Simulation summary

rutile TiO$_2$ codoped with 4 Zn_Ti and 8 Ta_Ti per 12 f.u., lowest arrangement found, stress-free, space group P42/mnm by DFT-PBEsol (remark: not checked against measurements) -> min. optical phonon freq. at Γ (36 atoms/cell, no NAC) 34 cm-1, highest zone-centre optical phonon frequency in the 36-atom cell without LO-TO splitting 878 cm-1
(Bi, Li) co-doped BaZrO$_3$ perovskite (1 Bi and 1 Li on Ba sites per 8 f.u.), lowest arrangement found, stress-free, space group P4mm by DFT-PBEsol (remark: not checked against measurements) -> min. optical phonon freq. at Γ (40 atoms/cell, no NAC) 38 cm-1, highest zone-centre optical phonon frequency in the 40-atom cell without LO-TO splitting 790 cm-1
rutile TiO$_2$ codoped with 2 Ga_Ti and 1 W_Ti per 16 f.u., lowest arrangement found, stress-free, space group Fmm2 by DFT-PBEsol (remark: not checked against measurements) -> min. optical phonon freq. at Γ (48 atoms/cell, no NAC) 30 cm-1, highest zone-centre optical phonon frequency in the 48-atom cell without LO-TO splitting 848 cm-1
perovskite CaTiO3 with 1 Sr for Ca and 1 Zr for Ti in 8 formula units, one quasi-random cell, stress-free, space group P1 by DFT-PBEsol (remark: not checked against measurements) -> min. optical phonon freq. at Γ (40 atoms/cell, no NAC) 81 cm-1, highest zone-centre optical phonon frequency in the 40-atom cell without LO-TO splitting 801 cm-1